Compound & Case & Functional & Remark & Result \\
\hline
SiO2 on the polar faces of GaN & Ga dangling bond (backed by three N) with added Cl (charge +2; 0.1 Å into the amorphous SiO2 from the interface at the Ga face (0001) of GaN; nearest its centre are Cl at 1.3 Å, Ga at 1.3 Å and N at 2.1 Å) in a stack & PBEsol on HSE06 geometries & atoms' shifts narrowly missed their lab check; one small model of the interface; the passivant doesn't stay bonded at the defect; the defect has rebonded away from its first site & defect-induced initial-state Ga 2p binding-energy shift for one atom 3.8 Å from the defect center (higher-valued of 2 site types at that distance) 0.99 eV; defect-induced ΔE_B(Ga 2p) (initial state, one atom 3.9 Å from the defect center, lower of 2 distinct values there) 0.81 eV; defect-induced initial-state Ga 2p binding-energy shift for one atom 3.9 Å from the defect center (higher-valued of 2 site types at that distance) 1.01 eV; initial-state shift in the 1s binding energy of one nitrogen atom caused by the defect centered 4.1 Å away 0.96 eV; initial-state shift in the 1s binding energy of one oxygen atom caused by the defect centered 4.2 Å away 0.64 eV; initial-state shift in the 2p binding energy of one gallium atom caused by the defect centered 4.3 Å away 0.92 eV \\
Al2O3 on Ga-terminated GaAs(001) & Ga dangling bond (backed by two As and one O) (charge +1; 0.9 Å into the GaAs from the interface; nearest its centre are Ga at 0.0 Å, O at 1.8 Å and As at 2.4 Å) in a stack & PBEsol on HSE06 geometries & atoms' shifts narrowly missed their lab check; one small model of the interface & initial-state shift in the 2p binding energy of one gallium atom caused by the defect centered 3.6 Å away 0.34 eV; initial-state shift in the 1s binding energy of one oxygen atom caused by the defect centered 3.7 Å away 0.24 eV; initial-state shift in the 1s binding energy of one oxygen atom caused by the defect centered 3.8 Å away 0.23 eV; initial-state shift in the 2p binding energy of one gallium atom caused by the defect centered 3.9 Å away 0.30 eV; initial-state shift in the 1s binding energy of one oxygen atom caused by the defect centered 3.9 Å away 0.30 eV; average initial-state As 3d BE shift due to the defect for 2 atoms 4.0 Å from its center 0.26 eV \\
amorphous HfO2 on amorphous InGa3Zn2O8 & O vacancy with added 2 F (charge 0; 1.4 Å into the amorphous InGa3Zn2O8 from the interface; nearest its centre are F at 1.1 Å, F at 1.5 Å and Ga at 2.0 Å) in a stack & PBEsol on HSE06 geometries & atoms' shifts narrowly missed their lab check; one small model of the interface; includes a wider rearrangement of the stack & initial-state shift in the 2p binding energy of one gallium atom caused by the defect centered 2.0 Å away 0.22 eV; initial-state shift in the 4f binding energy of one hafnium atom caused by the defect centered 2.2 Å away -0.50 eV; initial-state shift in the 1s binding energy of one oxygen atom caused by the defect centered 2.4 Å away 0.20 eV; initial-state shift in the 2p binding energy of one gallium atom caused by the defect centered 2.7 Å away 0.14 eV; initial-state shift in the 1s binding energy of one oxygen atom caused by the defect centered 2.8 Å away -0.48 eV; average initial-state O 1s BE shift due to the defect for 2 atoms 2.9 Å from its center 0.16 eV \\